First-principles data

* wurtzite AlN (P6_3mc), (Hf_Al–B_Al) defect complex, charge 0, spin 1/2, about C1 symmetry, nucleus: N with 1 B at 1.58 Å, 2 Al at 1.94 to 1.95 Å and 1 Hf at 2.09 Å, 2.09 Å from the atom with the most spin: hybrid DFT (HSE06) ¹⁴N principal hyperfine coupling constant (smallest in magnitude) 16.2 MHz, ¹⁴N principal hyperfine coupling constant (middle by magnitude) 16.6 MHz, ¹⁴N hyperfine A-tensor eigenvalue with the largest absolute value 21.7 MHz, core contribution to A_iso(¹⁴N) -0.60 MHz